* SbNi7O12 (Cm): PBE+U net moment 0.4 μB/atom
* AlEuIn₂Mn (P4/mmm): PBEsol elastic constant C33 175.8 GPa, elastic constant C44 13.91 GPa, largest spin moment on one atom 6.925 μB, Poisson's ratio (Hill average) 0.323, longitudinal speed of sound in a polycrystal 3.999 km/s, transverse speed of sound in a polycrystal 2.046 km/s
* InMg₄Pd₃ (P4/mmm), uniaxially strained by +1.2% along [001]: optB88-vdW density of states within about 0.2 eV of the Fermi level 0.317 states/eV per atom
* PtS₆SnTi (P3m1): r²SCAN+rVV10 density 4.980 g/cm³, mean distance to the nearest neighbour 2.461 Å, lattice constant a 3.546 Å, lattice constant c 16.96 Å, mean distance from the Ti site to its 6 nearest neighbours 2.454 Å
* LiRhSnTi (F4̄3m), same cell size and shape as LiZrRhSn: MGGAC (remark: doubtful) mean electron mass 1.81 m_e
* Mg3SiO (Imma): PBEsol density of states within about 0.2 eV of the Fermi level 0.074 states/eV per atom
* Al₂LaO₆Sc (P3̄m1): GW (G0W0@PBE) calculated band gap 5.3 eV
* GaIn₅P₃Sb₃ (P3m1): r2SCAN bulk modulus 55 GPa
* F₁₂FeMn₃Pb₂ (C2): SCAN+rVV10 largest spin moment on one atom 4.599 μB
* ZnNbVO6 (Cm): PBEsol (remark: doubtful) mean electron mass 2.33 m_e
* In2PdAu3Sn3 (P3m1): HSE06 calculated band gap 0.0 eV
* Bi₂Cu₂O₄Se₂Zr (I4/mmm): LDA+U mean electron mass 0.18 m_e
* LiNaO₂Zn (P3m1), uniaxially strained by -3.6% along [0001]: vdW-DF mean electron mass 0.28 m_e
* In2Ga2PAsSb2 (Amm2): MACE-MPA-0 (machine-learned potential) lowest optical phonon at the zone centre (negative if imaginary) 36.57 cm⁻¹
* Co₈Cu₂GaIn₅ (I4/mmm): SevenNet-0 (machine-learned potential) lowest optical phonon at the zone centre (negative if imaginary) -73.59 cm⁻¹
* Nb8Ru3Zn (P4/mmm): r2SCAN density of states within about 0.4 eV of the Fermi level 0.798 states/eV per atom, shear modulus (Hill average) 51.59 GPa, Young's modulus (Hill average) 142.9 GPa, elastic constant C11 269.9 GPa, elastic constant C12 227.3 GPa, elastic constant C13 145.6 GPa
* Cu3AgZn2Si2Te8 (C2), +1% biaxial strain in the (010) plane, other dimensions held: r2SCAN onset of strong absorption (10 per μm) 1.445 eV, reflectance at 589 nm 29.81 %, refractive index at 589 nm 3.232, extinction coefficient at 589 nm 0.714, refractive index at 193 nm 1.691, extinction coefficient at 193 nm 2.159
* Co₄GePtSi₄V₂ (I4mm), at 7.5 GPa: r2SCAN lattice constant a 3.763 Å, lattice constant c 19.24 Å, density 8.746 g/cm³, mean distance to the nearest neighbour 2.391 Å, shortest distance from Pt to its first shell of neighbours 2.647 Å, longest distance from Pt to its first shell of neighbours 2.700 Å
* MnCO3 (P2/c), spins 120° spiral: LDA largest spin moment on one atom 4.077 μB, energy relative to the parallel start -29.33 meV per Mn atom; vs experiment: MnCO3 (calcite, R-3c): ordered moment 5 μB (for Mn)
* HgNaPbSb (F4̄3m): HSE06 (remark: doubtful: the gap is so narrow that the bands may be crossed or inverted) calculated band gap 0.1 eV
* La₈P₄SSe₂ (C2/m): HSE06 density of states within about 0.4 eV of the Fermi level 0.422 states/eV per atom
* O₃S (P4̄2₁c), at 2 GPa: N12 mean electron mass 0.87 m_e
* Ga₅IrNb (P4/mmm), at 15 GPa: PET-OMat-S (machine-learned potential) volume 15 Å³/atom
* PdCuAsO (P4/nmm): PBEsol+DMFT largest lasting moment of a d shell in the paramagnet 0.392 μB, largest instantaneous moment of a d shell 0.862 μB, mass enhancement of the quasiparticles 1.773